Simulation summary

Task: estimate the DFT-PBEsol result for VZr2CN2 [Immm].
Answer: density of states within about 0.2 eV of the Fermi level 0.495 states/eV per atom and largest spin moment on one atom 0.000 μB